Calculated properties

[DFT (r2SCAN)] LiVAs [P4/nmm]: ρ = 4.57 g/cm^3, formation energy with respect to competing phases = 19 meV per atom, cohesive energy Ec = 3.73 eV atom⁻¹, DOS at the Fermi level = 0.03 per eV per atom
[DFT (PBE)] MnRe2Cr2 [No. 139]: ρ = 13.49 g/cm^3, formation energy with respect to competing phases = 78 meV per atom, cohesive energy Ec = 5.50 eV atom⁻¹, DOS at the Fermi level = 0.91 per eV per atom
[r²SCAN+rVV10] MnNi4O5 [No. 87]: ρ = 6.65 g/cm^3, formation energy with respect to competing phases = 32 meV per atom, cohesive energy Ec = 5.09 eV atom⁻¹
[r²SCAN+rVV10] ordered Cs0.5Li0.5HgBr3 [No. 140]: ρ = 4.52 g/cm^3, formation energy with respect to competing phases = 61 meV per atom, cohesive energy Ec = 2.32 eV atom⁻¹
[DFT (PBE)] MgP2O6 [No. 121]: ρ = 1.66 g/cm^3, formation energy with respect to competing phases = 17 meV per atom, cohesive energy Ec = 5.37 eV atom⁻¹ [measured: MgP2O6 (amorphous): density = 2.43 g/cm³ (melt-quenched glass)]
[r²SCAN+rVV10] V2NiBr6 [No. 10]: ρ = 4.98 g/cm^3, formation energy with respect to competing phases = 40 meV per atom, cohesive energy Ec = 3.68 eV atom⁻¹
[r²SCAN+rVV10] ordered Ac2Te2.5S0.5 [No. 26]: ρ = 7.35 g/cm^3, cohesive energy Ec = 5.10 eV atom⁻¹
[r²SCAN+D4] Au3TeBr [No. 160]: ρ = 9.52 g/cm^3, formation energy with respect to competing phases = 221 meV per atom